Mg2Ni3Sn (space group P63/mmc) | DFT (r2SCAN) | DOS(E<sub>F</sub>) 0.44 per eV per atom
Sn<sub>2</sub>Ti<sub>4</sub>BN (space group P-3m1), 119Sn Mössbauer parameters | DFT (r2SCAN) | tin isomer shift referenced to SnO<sub>2</sub> or CaSnO<sub>3</sub> 2.07 mm/s | quadrupole splitting (QS) at the Sn site 2.47 mm/s | electric field gradient V<sub>zz</sub> at Sn -29.8 ×10²¹ V/m² | EFG asymmetry parameter η at the Sn site 0.00
MgC20N2F28 (space group P-1) | r²SCAN + SOC | spin-orbit-induced spin splitting in the valence band 0.00 meV | coefficient α of the SOC-induced valence-band spin splitting 0.00 eV Å | SOC-induced conduction-band spin splitting 0.00 meV | conduction-band spin-splitting coefficient α 0.00 eV Å
C4H8Br2CdO4Pb2 (space group P-1) | r²SCAN+rVV10 | average partial charge on lead by Bader partitioning 1.36 e | average partial charge on cadmium by Bader partitioning 1.23 e | average partial charge on hydrogen by Bader partitioning 0.02 e | average partial charge on carbon by Bader partitioning 0.50 e | average partial charge on oxygen by Bader partitioning -1.19 e | average partial charge on bromine by Bader partitioning -0.65 e
C<sub>4</sub>H<sub>8</sub>Cl<sub>4</sub>O<sub>2</sub>Re (space group C2/c) | r²SCAN+rVV10 | shortest H–C bond length 1.09 angstrom | shortest C–O bond length 1.47 angstrom | shortest Re–O bond length 1.66 angstrom | shortest Re–Cl bond length 2.31 angstrom
Al<sub>3</sub>CuZr<sub>3</sub>Ge<sub>2</sub> (space group P-62m) | DFT (r2SCAN) | L* (CIELAB colour) 79 | CIELAB red-green coordinate a* -4 | CIELAB b* 3 | colour coordinate C* (CIELAB) 5
SnAg<sub>4</sub>Mg<sub>2</sub> (space group Immm) | DFT (r2SCAN) | Ag 4d PDOS per atom integrated over occupied states 9.9 | normalized first moment of the occupied Ag 4d projected density of states about E<sub>F</sub> -5.04 eV | Sn 5s PDOS per atom integrated over occupied states 1.7 | normalized first moment of the occupied Sn 5s projected density of states about E<sub>F</sub> -7.23 eV | Sn 5p PDOS per atom integrated over occupied states 3.5 | normalized first moment of the occupied Sn 5p projected density of states about E<sub>F</sub> -2.68 eV
GdCaON (space group P4/mmm) | DFT (r2SCAN) | shortest Ca–O bond length 2.45 angstrom | shortest Gd–N bond length 2.45 angstrom
Zr3Ni2Pt2As4 (space group Pm) | DFT (r2SCAN) | shortest Ni–As bond length 2.35 angstrom | shortest Pt–As bond length 2.47 angstrom | shortest Zr–As bond length 2.63 angstrom | shortest Zr–Ni bond length 2.77 angstrom
Mg<sub>5</sub>LaGe<sub>2</sub> (space group Immm) | DFT (r2SCAN) | plasma energy ħω_p 3.29 eV | r.m.s. Fermi speed 5.39 ×10⁵ m/s | figure of merit ρ<sub>0λ</sub> 26.7 ×10⁻¹⁶ Ω m² | lowest Drude plasma frequency 2.11 eV | maximum Drude plasma frequency 4.02 eV | best-axis ρλ 19.9 ×10⁻¹⁶ Ω m²
Zr<sub>4</sub>HfN (space group C2/c) | DFT (r2SCAN) | E<sub>f</sub> -0.7 eV/atom
TcK<sub>2</sub>Br<sub>4</sub>Cl<sub>2</sub> (space group C2/m) | r²SCAN+rVV10 | E<sub>f</sub> -1.4 eV/atom
Ga<sub>6</sub>Fe<sub>6</sub>La (space group Immm) | DFT (r2SCAN) | smallest iron–iron separation d<sub>min</sub> 2.52 angstrom | shortest Fe–Ga bond length 2.56 angstrom | shortest La–Ga bond length 2.96 angstrom
Zn<sub>3</sub>Hf<sub>2</sub>Sc (space group P4/mmm) | DFT (r2SCAN) | bandgap calculated with spin–orbit coupling (SOC) 0.00 eV
Ag<sub>3</sub>Se<sub>2</sub> (space group C2/m) | DFT (r2SCAN) | Ag 4d projected DOS at the Fermi level (states/eV per Ag atom) 0.23 | Se 4p projected DOS at the Fermi level (states/eV per Se atom) 1.10
Pb<sub>13</sub>Rh<sub>4</sub>La<sub>3</sub> (space group Pm-3n) | DFT (r2SCAN) | mean La Bader volume 24.0 Å^3 | mean Rh Bader volume 21.0 Å^3 | mean Pb Bader volume 27.8 Å^3
lead telluride (PbTe) (space group Cmcm) | r²SCAN+rVV10 shifted to the HSE06 gap | computed excess of the optical onset over the energy gap 0.42 eV | energy at which direct absorption first reaches 10 per micrometre 1.72 eV | optical absorption coefficient for vertical transitions at a wavelength of 589 nm 62 per μm | theoretical maximum power conversion efficiency of a 0.5 μm thick solar cell from direct absorption 20.8 %
monoclinic Sn2UF8 (space group C2/m) | r²SCAN+rVV10 | convex hull distance ΔE<sub>hull</sub> 23 meV per atom | atomization energy per atom 4.96 eV/atom | crystal density 6.61 g/cm3 | SOC-corrected formation energy -3.131 eV/atom
ZnNa<sub>2</sub>K<sub>2</sub>As<sub>2</sub> (space group R-3m) | r²SCAN + SOC | r2SCAN band gap with spin-orbit coupling 1.01 eV
Sn<sub>4</sub>Rh<sub>5</sub>Sr<sub>2</sub> (space group Fmmm) | DFT (r2SCAN) | reflectivity (450 nm) 43 % | reflectivity (550 nm) 49 % | reflectivity (633 nm) 55 % | reflectivity (650 nm) 56 %
RuCoTaSc (space group P4mm) | DFT (r2SCAN) | shortest Ta–Co bond length 2.65 angstrom | shortest Ta–Ru bond length 2.68 angstrom | shortest Sc–Co bond length 2.78 angstrom
SnRhSc<sub>2</sub> (space group P4/mmm) | DFT (r2SCAN) | Sn 5p PDOS per atom integrated over occupied states 3.0 | normalized first moment of the occupied Sn 5p projected density of states about E<sub>F</sub> -3.16 eV
Mn<sub>2</sub>Cr (space group P-3m1) | DFT (r2SCAN) | average partial charge on chromium by Bader partitioning 0.07 e | average partial charge on manganese by Bader partitioning -0.03 e
BiSr<sub>2</sub>H (space group P4/nmm) | hybrid DFT (HSE06) | computed E<sub>gap</sub> 1.3 eV